[rev-vdW-DF2 with HSE06 band edges] 4H-SiC (P6₃mc), substitutional platinum impurity at the silicon site (Pt_Si), 2b site, 4 C neighbours, mean distance 1.89 Å, μi = μi(elemental phase) (remark: not checked against measurements): defect formation enthalpy with the Fermi energy at midgap = 5.27 eV, ground-state defect charge for EF − EV = Eg/2 = 0.00 e